First-principles data

Ta2NbSb [Ama2]; r²SCAN; calculated bandgap: 0.0 eV
Ti3Ru4In [R-3m]; r²SCAN (remark: metallic, and in good metals electrons carry most of the heat); bulk/shear modulus ratio: 2.24; longitudinal sound velocity v_L: 6.12 km/s; speed of sound (transverse waves): 3.23 km/s; Debye sound velocity v_D: 3.62 km/s; θ_D: 438 K; lower limit of lattice thermal conductivity: 1.2 W/m-K
YPdPtAl [P-3m1]; r²SCAN; width of the photon-energy range with hyperbolic dispersion: 0.00 eV; mean interband ε″ (800–2500 nm): 36
FeRh8Pt2 [C2/m]; r²SCAN; shear modulus μ: 135 GPa; Young modulus: 345 GPa; Poisson's ratio (μ): 0.28; crystallographic density D_x: 13.8 g/cm^3; bulk modulus (K): 266 GPa; A^U: 0.37